First-principles data

When a Li substitutional on Al in AlN (charge +1, spin 3/2, about C3v symmetry, nucleus: Al with 4 N at 1.87 to 1.92 Å, 1.92 Å from the atom with the most spin, mean of 3 alike) is calculated with r²SCAN on HSE06 geometries, the quadrupole coupling eQVzz/h of ²⁷Al is 6.01 MHz and the net spin on the atom (in its Voronoi cell) is 0.000 electrons.

We ran r²SCAN on HSE06 geometries on a Ta interstitial in α-Al2O3 (charge +2, spin 1/2, about Ci symmetry, nucleus: Al with 6 O at 1.80 to 2.01 Å, 2.9 Å from the atom with the most spin, mean of 2 alike) (remark: this charge is never the stable one; the sign means little, as η is near 1) and found that its quadrupole coupling eQVzz/h of ²⁷Al is -3.15 MHz.